tetragonal La$_5$Al$_2$Ge (#140) by r²SCAN → single-crystal elastic constant C11 86.8 GPa, single-crystal elastic constant C12 22.1 GPa, single-crystal elastic constant C13 36.4 GPa, single-crystal elastic constant C33 56.1 GPa, single-crystal elastic constant C44 26.2 GPa, single-crystal elastic constant C66 28.0 GPa
orthorhombic LaMgIn$_2$ (#63) by r²SCAN → average volume per atom 27.0 Å^3/atom
triclinic Pd(AsF$_6$)$_2$ (#2) by r²SCAN+rVV10 → average volume per atom 12.7 Å^3/atom
MnP-type ZrTe (#62) by r²SCAN → interband ε$_2$ at 3 eV 13, interband ε$_2$ at 5 eV 11
monoclinic Ag$_7$ZnAl$_4$ (#12) by r²SCAN → worst-axis resistivity scaling figure of merit ρ$_0$ × λ 13.9 ×10⁻¹⁶ Ω m²
orthorhombic SrCaMgSbAs (#36) by r²SCAN + spin-orbit coupling → r2SCAN band gap with spin-orbit coupling 0.91 eV
Mn3OF8 (Cc) by r²SCAN+U → number of 3d electrons per manganese atom in filled states 4.7, centroid of the occupied Mn 3d PDOS (E$_{VBM}$ = 0) -3.96 eV, number of 2p electrons per oxygen atom in filled states 4.8, centroid of the occupied O 2p PDOS (E$_{VBM}$ = 0) -2.32 eV, number of 2p electrons per fluorine atom in filled states 5.6, centroid of the occupied F 2p PDOS (E$_{VBM}$ = 0) -4.03 eV
La2PdAu3Sn4 (P-4m2) by r²SCAN → heat of formation -0.71 eV per atom
monoclinic SrPd$_9$Ge$_3$ (#12) by r²SCAN → CIELAB lightness L* 81, a* value 1, CIELAB b* 5, colour coordinate C* (CIELAB) 6
rhombohedral Tl$_4$Y$_3$BiSe$_8$ (#166) by r²SCAN+rVV10 → Bader partial charge averaged over Tl sites 0.57 e, Bader partial charge averaged over Y sites 1.95 e, Bader partial charge averaged over Bi sites 1.18 e, Bader partial charge averaged over Se sites -1.17 e
monoclinic Sc$_2$HBr$_3$ (#12) by r²SCAN+rVV10 → Fermi-level DOS projected onto Sc 3d orbitals (per eV per Sc atom) 0.68, Fermi-level DOS projected onto H 1s orbitals (per eV per H atom) 0.00, Fermi-level DOS projected onto Br 4p orbitals (per eV per Br atom) 0.034
monoclinic Y$_2$Ag$_2$TeSe$_3$ (#8) by r²SCAN+rVV10 → V$_{zz}$(Ag) 5.14 ×10²¹ V/m², η of the EFG at Ag 0.15, V$_{zz}$(Te) -10.0 ×10²¹ V/m², η of the EFG at Te 0.96
PbZrCl6 (C2/m) by r²SCAN+rVV10 → minimum zirconium–chlorine bond distance d$_{min}$ 2.46 angstrom, minimum lead–chlorine bond distance d$_{min}$ 2.87 angstrom
tetragonal Y$_4$PtIn$_3$ (#123) by r²SCAN → slope of ln(magnetic moment) vs. ln(volume) 1.73, bulk modulus 69.8 GPa
ScRuAl4 (Pmma) by r²SCAN → calculated bandgap 0.00 eV
tetragonal RbKNa$_2$Li$_{12}$Si$_4$O$_{16}$ (#87) by r²SCAN → minimum silicon–oxygen bond distance d$_{min}$ 1.63 angstrom, minimum lithium–oxygen bond distance d$_{min}$ 1.89 angstrom, minimum sodium–oxygen bond distance d$_{min}$ 2.47 angstrom, minimum potassium–oxygen bond distance d$_{min}$ 2.79 angstrom, minimum rubidium–oxygen bond distance d$_{min}$ 3.01 angstrom
tetragonal Pd$_7$SnGe$_2$ (#139) by HSE → calculated bandgap 0.00 eV
orthorhombic Mg$_6$InGa$_5$ (#71) by r²SCAN → mean atoms-in-molecules (AIM) basin volume for Mg 6.9 Å3, mean atoms-in-molecules (AIM) basin volume for In 33.8 Å3, mean atoms-in-molecules (AIM) basin volume for Ga 30.9 Å3
C12H34Cl2N4O2P2Pt (P-1) by r²SCAN+rVV10 shifted to the HSE06 gap → optical absorption edge at 1 μm⁻¹ (direct transitions only) 5.51 eV, calculated absorption edge offset above E$_g$ 0.04 eV, optical absorption edge at 10 μm⁻¹ (direct transitions only) 5.63 eV, linear absorption coefficient (direct transitions, 589 nm) 0.00 per μm, theoretical maximum power conversion efficiency of a 0.5 μm thick solar cell from direct absorption 0.0 %
hexagonal Co$_2$Ta$_9$S$_6$ (#189) by r²SCAN (remark: metallic, and in good metals electrons carry most of the heat) → ratio of bulk to shear moduli (K/G) 2.17, longitudinal speed of sound 4.57 km s⁻¹, transverse elastic wave velocity v$_t$ 2.44 km s⁻¹, average speed of sound 2.73 km s⁻¹, Θ$_D$ 311 K, amorphous limit of the lattice thermal conductivity 0.77 W/m-K
C15H13BrN2 (P-1) by r²SCAN+rVV10 → modulus of elasticity in shear 4.3 GPa, Young's modulus (Y) 11.3 GPa, Poisson's ratio 0.33, density ρ 1.66 g/cm³, bulk modulus 10.4 GPa, universal elastic anisotropy index 3.6
K4Y3US8 (R-3m) by r²SCAN+rVV10 → energy offset ΔE to the next same-spin valence band 0.00 eV
orthorhombic Tl$_2$SbF$_5$ (#63) by r²SCAN+rVV10 → m$_e$* 0.54 m0
rhombohedral Au$_4$In$_2$Sn (#166) by r²SCAN → DOS at E$_F$ 0.31 per eV per atom